First-principles data

Crystal	Case	Method	Remark	Magnitude of the electrostatic potential drop across a lone PtSSe layer on this lattice [V]	Change in the electrostatic potential step (top vacuum minus bottom vacuum) [mV]	out-of-plane 2D switchable polarisation (magnitude of ΔPz/2) [pC/m]	Eb in AbC AbC stacking [meV Å⁻²]	Sliding barrier out of AbC AbC stacking [meV per unit cell]	Sliding energy barrier per unit area, starting from AbC AbC stacking [meV Å⁻²]
a bilayer of PtSSe (S-Pt-Se from the bottom) sliding from AbC AbC to AbC BcA stacking	sites lettered from the bottom, anions in capitals	r2SCAN+rVV10	not checked against measurements	0.737	78.0	0.345	20.39	32.97	2.927